Within r2SCAN+rVV10, an MFM capacitor at V = 0 (film: Pca21 Hf0.5Zr0.5O2 (001), both electrodes: Ir (111)) (8 cation planes thick, ordered alloy, fcc Ir strained to fit the film, abrupt single-domain model, polarization counted from cubic fluorite, at the interface that the polarization points away from) (remark: not checked against measurements; the electrode is strained by up to 6.7%) is found to have an areal density of Hf(film)–Ir(electrode) contacts of 12.6 per nm², a d_min(Hf_film–Ir_electrode) of 3.08 Å and an average length of interfacial contacts between Hf atoms of the film and Ir atoms of the electrode of 3.50 Å.